We ran MACE-MPA-0 (machine-learned potential) on Mn2Co4SiGe (space group P4/mmm, tetragonal) (1/1 superlattice) and found that its volume is 11 Å³/atom.